Simulation summary

| Formula | Case | Theory | Stretched Mo-N bond length in the TS geometry (bond breaking) [Å] | TS imaginary mode frequency with a frozen slab (absolute value) [cm-1] | net charge on the adsorbate at the saddle point (Bader partitioning) [e] | Change in forward activation energy on including zero-point energy [eV] |
|---|---|---|---|---|---|---|
| the reaction Mo((CH3)3CN)2(N(CH3)2)2* → Mo((CH3)3CN)(N(CH3)2)2* + (CH3)3CN* on Mo(321) precovered with 5.4 Al per nm² | 1.67 nm² cell | rev-vdW-DF2 | 2.30 | 25 | -2.16 | -0.13 |